* HfTi₄NbC₆ in P3m1: WC near-Fermi-level density of states (DOS, window half-width ≈ 0.4 eV) 0.212 states/eV per atom
* ZrHfMo₄N₆ in P3̄m1, uniaxial [0001] strain of -3%: LDA near-Fermi-level density of states (DOS, window half-width ≈ 0.4 eV) 0.351 states/eV per atom
* LuBa2Cu3O6 in P4/mmm, -2.4% biaxial strain in the (001) plane, other dimensions held: PBEsol (remark: doubtful: the average over energy may be far from the value at the Fermi level itself, and can even change the other way) near-Fermi-level density of states (DOS, window half-width ≈ 0.4 eV) 0.262 states/eV per atom
* CuIn₄GaS₈ in F4̄3m, -2% (111) biaxial strain: LDA near-Fermi-level density of states (DOS, window half-width ≈ 0.4 eV) 0.061 states/eV per atom, elastic strain energy 8.248 meV atom⁻¹, mean biaxial stress (tension positive) -3.313 GPa
* Ti₇CN₆ in R3̄m, uniaxial [11̄00] strain of -2.4%: PBEsol near-Fermi-level density of states (DOS, window half-width ≈ 0.4 eV) 0.370 states/eV per atom, elastic strain energy 8.335 meV atom⁻¹, uniaxial stress (tension positive) -11.84 GPa
* Hf₃Ti₅Si₈ in Pmm2, under 20 GPa pressure: LDA near-Fermi-level density of states (DOS, window half-width ≈ 0.4 eV) 0.453 states/eV per atom
* Fe₄AsPCl₂ in P4mm, moments aligned ferromagnetically: PBE+D3(BJ) near-Fermi-level density of states (DOS, window half-width ≈ 0.4 eV) 0.614 states/eV per atom, DOS spin polarization near E_F -5.90 %, maximum spin magnetic moment on a single atom 2.299 μ_B
* NbZrTi2O8 in Imm2: LAK (remark: doubtful) near-Fermi-level density of states (DOS, window half-width ≈ 0.4 eV) 0.282 states/eV per atom, DOS spin polarization near E_F 73.51 %
* TaW3S8 in Cm, +1% biaxial strain in the (100) plane: LDA (remark: doubtful) near-Fermi-level density of states (DOS, window half-width ≈ 0.4 eV) 0.215 states/eV per atom
* CaMgPt₆O₈ in Pm3̄, +3% (110) biaxial strain: PBE (remark: doubtful) near-Fermi-level density of states (DOS, window half-width ≈ 0.4 eV) 0.242 states/eV per atom
* Fe₂PtPd₉ in P4/mmm: RPBE near-Fermi-level density of states (DOS, window half-width ≈ 0.4 eV) 1.055 states/eV per atom, DOS spin polarization near E_F -30.97 %, maximum spin magnetic moment on a single atom 3.450 μ_B
* IrCoNi2Si8 in Cm: PBE near-Fermi-level density of states (DOS, window half-width ≈ 0.4 eV) 0.210 states/eV per atom
* Mo₂CrN₃ in Cmc2₁: PBE near-Fermi-level density of states (DOS, window half-width ≈ 0.4 eV) 0.632 states/eV per atom
* Hf₄MoTa₅Si₆ in P3: PBE (remark: doubtful: the average over energy may be far from the value at the Fermi level itself, and can even change the other way) near-Fermi-level density of states (DOS, window half-width ≈ 0.4 eV) 0.655 states/eV per atom
* Ga₆N₅P in P3m1: PBE+D3(BJ) near-Fermi-level density of states (DOS, window half-width ≈ 0.4 eV) 0.045 states/eV per atom
* NbW₂HfSe₈ in Pmm2: LDA near-Fermi-level density of states (DOS, window half-width ≈ 0.4 eV) 0.533 states/eV per atom
* La₃TiAl₂O₉ in P4/mmm, +2% (001) biaxial strain: PBEsol near-Fermi-level density of states (DOS, window half-width ≈ 0.4 eV) 0.205 states/eV per atom, DOS spin polarization near E_F 29.30 %, maximum spin magnetic moment on a single atom 0.395 μ_B, elastic strain energy 9.233 meV atom⁻¹, mean biaxial stress (tension positive) 6.683 GPa
* Au₃In₅Sn₃Sb in Amm2: PBEsol near-Fermi-level density of states (DOS, window half-width ≈ 0.4 eV) 0.428 states/eV per atom
* Ru₄RhCoAl₆ in P4mm, +2.25% (001) biaxial strain: WC (remark: doubtful) near-Fermi-level density of states (DOS, window half-width ≈ 0.4 eV) 0.570 states/eV per atom
* PdSe₂ in Pa3̄: LDA (VWN) near-Fermi-level density of states (DOS, window half-width ≈ 0.4 eV) 0.563 states/eV per atom
* Ni6MoSi6 in P6/mmm, +2.4% biaxial strain in the (0001) plane, other dimensions held: PBE (remark: doubtful) near-Fermi-level density of states (DOS, window half-width ≈ 0.4 eV) 0.444 states/eV per atom
* Cr₂WMoN₄ in P3m1, ordering with P3m1 symmetry, 9% of pairs unlike: LDA near-Fermi-level density of states (DOS, window half-width ≈ 0.4 eV) 0.586 states/eV per atom
* MoRe₂O₉ in P4/mmm, +1% (100) biaxial strain: PBEsol (remark: doubtful) near-Fermi-level density of states (DOS, window half-width ≈ 0.4 eV) 0.174 states/eV per atom, elastic strain energy 5.018 meV atom⁻¹
* Cu₂Sc₃GaO₈ in R3̄m: r2SCAN (remark: doubtful) near-Fermi-level density of states (DOS, window half-width ≈ 0.4 eV) 0.211 states/eV per atom, DOS spin polarization near E_F -94.36 %